DFT results

[r2SCAN] PrNi2Bi2 (P4/nmm): density ρ = 10.32 g/cm^3, energy above the convex hull of competing phases = 121 meV per atom, density of states at the Fermi level = 0.43 per eV per atom
[r²SCAN+rVV10] Pr2LuBi3 (#164): formation enthalpy = -1.11 eV atom⁻¹
[r2SCAN] Ag16Cu8RhO4(PO4)7(011) surface (#1) (remark: may be polar): specific surface energy = 0.56 J m-2
[r2SCAN] MgZrGa2(100) surface (#123): specific surface energy = 1.24 J m-2